Simulation summary

crystal  symmetry  method  γ_surf [J m-2]  observed
MgGaVO4(1 1 0)  P4122  r2SCAN+U  1.46  -
Pt2Te(11-22)  P63/mmc  r2SCAN meta-GGA  0.81  -
beta-B2O3(1 0 0)  Cmc21  r2SCAN meta-GGA  0.81  B2O3 (phase not stated): mean surface energy 0.096 J/m² (solid)
Bi3SnS6(0 2 1)  Cmc21  r2SCAN+rVV10  0.40  -